Q: What does r2SCAN+rVV10 give for a Ti atom (in C6H18N3Ti; bonded to 3 N, and to 2 O of the surface) of the adsorbed product of the step O-H* + Ti(NMe2)4 → O-Ti(NMe2)3* + HNMe2 on La2O3(0001) (hexagonal, hydroxylated, 10.0 OH/nm²) (adsorption density 0.83 nm⁻²) (remark: one of several forms of this termination; the surface is metastable, as it has a lower form; the product may have lower forms)?
A: The minimum Ti–N bond length is 1.96 Å, the longest Ti–N bond length is 2.05 Å, the minimum Ti–O bond distance to the substrate is 1.79 Å, the Ti-O bond length to surface (max) is 2.12 Å and the height along the surface normal, measured from the adsorbate-free slab's topmost heavy atom is 1.4 Å.

Q: What does a mean-field microkinetic model on optB88-vdW//rev-vdW-DF2 (worse than guessing on published processes) give for thermal ALD of ZrAl3 on Al-terminated D023-ZrAl3(110) from Zr(N(CH3)2)3Cp, then AlCl3, then H2 (doses: 10 Pa for 2 s then 100 Pa for 10 s then 100 Pa for 10 s, with 5 s purges) (remark: this model missed its lab check; the model has no sink for the precursor's carbon, so any that stays limits growth; etching, with solid ZrC favoured; that may be false, as this functional puts deposition too far uphill; the amount may depend on the film's assumed reach)?
A: The net Al deposition per ALD cycle at 300 °C is -3.5 atoms/nm² and the net Zr deposition per ALD cycle at 300 °C is -1.2 atoms/nm².